First-principles data

Crystal & Symmetry & System & Theory & Result \\
\hline
monoclinic Na4Mg4Pb3 & C2/m & start: HSE06 & G0W0@HSE06 with spin-orbit coupling & margin of the class by G0W0 0.43 eV; inversion energy by G0W0 (negative if inverted) -0.66 eV; lasting inversion energy by G0W0 -0.43 eV \\
orthorhombic YWB4 & Cmmm & start: HSE06 & G0W0@HSE06 with spin-orbit coupling & margin of the class by G0W0 0.80 eV; inversion energy by G0W0 (negative if inverted) 0.80 eV \\
rhombohedral BaIn2Sn2Sb2 & R-3m & start: HSE06 & G0W0@HSE06 with spin-orbit coupling & margin of the class by G0W0 0.28 eV; inversion energy by G0W0 (negative if inverted) -0.28 eV; lasting inversion energy by G0W0 -0.28 eV \\
trigonal LiZnIn3Bi4 & P3m1 & - & G0W0@HSE06 with spin-orbit coupling & margin of the class by G0W0 0.08 eV \\
LiIn4GeBi3 & P-43m & start: HSE06 & G0W0@HSE06 with spin-orbit coupling & margin of the class by G0W0 1.47 eV; inversion energy by G0W0 (negative if inverted) -1.47 eV; lasting inversion energy by G0W0 -1.47 eV \\
AuTe2Cl & Cmcm & start: HSE06 & G0W0@HSE06 with spin-orbit coupling & margin of the class by G0W0 0.15 eV; inversion energy by G0W0 (negative if inverted) -0.15 eV; lasting inversion energy by G0W0 -0.15 eV \\
monoclinic NaSrCd2GeBi & P21/m & start: HSE06 & G0W0@HSE06 with spin-orbit coupling & margin of the class by G0W0 0.34 eV; inversion energy by G0W0 (negative if inverted) -0.37 eV; lasting inversion energy by G0W0 -0.34 eV \\
cubic Mg3SnO & Pm-3m & start: HSE06 & G0W0@HSE06 with spin-orbit coupling & margin of the class by G0W0 0.52 eV; inversion energy by G0W0 (negative if inverted) -0.52 eV; lasting inversion energy by G0W0 -0.52 eV \\
Be4Ge5Sb6Te & F-43m & start: HSE06 & G0W0@HSE06 with spin-orbit coupling & margin of the class by G0W0 0.39 eV; inversion energy by G0W0 (negative if inverted) 0.39 eV \\
rhombohedral MgGa2As2 & R-3m & start: HSE06 & G0W0@HSE06 with spin-orbit coupling & margin of the class by G0W0 0.98 eV; inversion energy by G0W0 (negative if inverted) 0.98 eV; lasting inversion energy by G0W0 0.98 eV \\
hexagonal Mg3Sb2S & P-6m2 & start: HSE06 & G0W0@HSE06 with spin-orbit coupling & margin of the class by G0W0 0.48 eV; inversion energy by G0W0 (negative if inverted) -1.06 eV; lasting inversion energy by G0W0 -0.48 eV \\
rhombohedral SrSn2As2 & R-3m & start: HSE06 & G0W0@HSE06 with spin-orbit coupling & margin of the class by G0W0 0.08 eV; inversion energy by G0W0 (negative if inverted) 0.08 eV; lasting inversion energy by G0W0 0.08 eV \\